RhSi (rhodium monosilicide) (No. 62), defect formed when C substituted on the Rh site rearranges by r2SCAN meta-GGA (remark: not checked against measurements; a host atom left its site as it relaxed) → ΔE_f relative to the most stable C site (Rh-rich limit set by E_f = 0 for a native defect) 3.58 eV, ΔE_f relative to the most stable C site (Si-rich limit set by E_f = 0 for a native defect) 0.00 eV, defect formation energy relative to the lowest-energy C site, with chemical potentials halfway between their extremes 0.49 eV
RuAl (ruthenium monoaluminide) (No. 221), C interstitial next to the Ru vacancy by r2SCAN meta-GGA (remark: not checked against measurements) → ΔE_f relative to the most stable C site (Ru-rich limit set by E_f = 0 for a native defect) 1.99 eV, ΔE_f relative to the most stable C site (Al-rich limit set by E_f = 0 for a native defect) 1.04 eV, defect formation energy relative to the lowest-energy C site, with chemical potentials halfway between their extremes 1.52 eV
CuAl2 (copper dialuminide) (No. 140), C interstitial next to the Cu vacancy by r2SCAN meta-GGA (remark: not checked against measurements) → ΔE_f relative to the most stable C site (Cu-rich limit set by E_f = 0 for a native defect) 0.93 eV, ΔE_f relative to the most stable C site (Al-rich limit set by E_f = 0 for a native defect) 0.04 eV, defect formation energy relative to the lowest-energy C site, with chemical potentials halfway between their extremes 0.49 eV